amorphous InGaZnO4 (cooled at 270 K/ps), random O atom, defect-free
functional: r2SCAN with a full core hole
remark: such values missed their lab check; a learned potential made the glass
O K-edge XAS onset energy averaged over 64 sites (at a cross section of 0.25 Mb, broadened by 1 eV, aligned to the experimental ZnO peak): 532.00 eV
lower end of the range of oxygen K-edge onsets across 64 sites (defined at 0.25 Mb, 1 eV spectral broadening, energy axis calibrated with the measured ZnO peak): 530.68 eV
highest O K-edge XAS onset energy among 64 sites (at a cross section of 0.25 Mb, broadened by 1 eV, aligned to the experimental ZnO peak): 532.78 eV
1σ(E_onset) for O K-edge absorption over 64 sites: 0.45 eV
⟨E_onset⟩ of O K-edge XAS over the 3 sites bound to 2 Ga and 1 Zn (σ = 0.25 Mb, 1 eV smearing, energy scale set by the measured ZnO peak): 532.43 eV
arithmetic mean of the oxygen K-edge onsets of the 4 sites whose bonding environment is 3 Ga (defined at 0.25 Mb, 1 eV spectral broadening, energy axis calibrated with the measured ZnO peak): 532.56 eV